aluminum and germanium co-doped monoclinic Hf₀.₅Zr₀.₅O₂ (P21/c) on 6.25% and 3.12% of cation sites respectively, with 1.56% of O sites vacant for charge compensation, zero external stress, random alloy modelled by one Zr₁₅Hf₁₄Al₂GeO₆₃ SQS by HSE06 (remark: not checked against measurements) => shortest pseudocubic lattice parameter 5.101 angstrom, intermediate axis length of the pseudocubic unit cell 5.134 angstrom, length of the longest pseudocubic cell edge 5.317 angstrom
P42/nmc tetragonal ZrO₂ containing 12.5% cerium on the metal sites, zero external stress, random alloy modelled by one Zr₂₈Ce₄O₆₄ SQS by PBEsol => shortest pseudocubic lattice parameter 5.111 angstrom, intermediate axis length of the pseudocubic unit cell 5.115 angstrom, length of the longest pseudocubic cell edge 5.201 angstrom
antipolar orthorhombic (Pbca) ZrO2 with Zn on 3.12% of the cation sites and compensating vacancies on 1.56% of the O sites, stress-free, one quasi-random Zr31ZnO63 cell by r²SCAN (remark: not checked against measurements) => shortest pseudocubic lattice parameter 5.042 angstrom, intermediate axis length of the pseudocubic unit cell 5.109 angstrom, length of the longest pseudocubic cell edge 5.262 angstrom
vacancy-compensated HfO₂:Y (space group P42/nmc, 6.25 at.% Y on a cation basis, 1.56% of O sites empty, dopants successively filling neighboring cation planes ⊥ b of the polar phase), σ = 0, Hf₃₀Y₂O₆₃ supercell by r²SCAN (remark: the tetragonal cell is distorted, and is tetragonal only on average) => shortest pseudocubic lattice parameter 5.089 angstrom, intermediate axis length of the pseudocubic unit cell 5.094 angstrom, length of the longest pseudocubic cell edge 5.182 angstrom
polar orthorhombic ZrO₂ (space group 29) with cation-site Y at 6.25% and compensating O vacancies on 1.56% of the O sublattice, coherent with the (001) plane of the polar phase at +1% biaxial strain, in its own most stable orientation, one SQS supercell (Zr₃₀Y₂O₆₃) by r²SCAN (remark: not checked against measurements) => shortest pseudocubic lattice parameter 5.066 angstrom, intermediate axis length of the pseudocubic unit cell 5.138 angstrom, length of the longest pseudocubic cell edge 5.349 angstrom
P42/nmc tetragonal HfO₂ containing 6.25% cerium on the metal sites, coherent with the (111) plane of the polar phase at +2% biaxial strain, in its own most stable orientation, one SQS supercell (Hf₃₀Ce₂O₆₄) by r2SCAN+rVV10 (remark: not checked against measurements; the tetragonal cell is distorted, and is tetragonal only on average) => shortest pseudocubic lattice parameter 5.084 angstrom, intermediate axis length of the pseudocubic unit cell 5.121 angstrom, length of the longest pseudocubic cell edge 5.222 angstrom
monoclinic P21/c HfO₂ with 6.25% cation-site Gd doping and 1.56% of O sites vacant for charge compensation, coherent with the (001) plane of the polar phase at -1% biaxial strain, in its own most stable orientation, one SQS supercell (Hf₃₀Gd₂O₆₃) by LDA (remark: not checked against measurements) => shortest pseudocubic lattice parameter 4.946 angstrom, intermediate axis length of the pseudocubic unit cell 5.147 angstrom, length of the longest pseudocubic cell edge 5.284 angstrom
antipolar orthorhombic (Pbca) Hf0.5Zr0.5O2 with Fe on 18.8% of the cation sites and compensating vacancies on 4.69% of the O sites, stress-free, one quasi-random Hf13Zr13Fe6O61 cell by r²SCAN (remark: not checked against measurements) => shortest pseudocubic lattice parameter 5.010 angstrom, intermediate axis length of the pseudocubic unit cell 5.066 angstrom, length of the longest pseudocubic cell edge 5.210 angstrom